| Formula | Space group | Theory | c13 [GPa] | c33 [GPa] | c44 [GPa] | ν_VRH | Longitudinal wave velocity of the polycrystalline aggregate [km s⁻¹] | Polycrystalline transverse sound velocity [km s⁻¹] |
|---|---|---|---|---|---|---|---|---|
| Zr2CrZn | P4/mmm | GGA-PBEsol | 99.29 | 156.8 | 20.89 | 0.382 | 4.860 | 2.125 |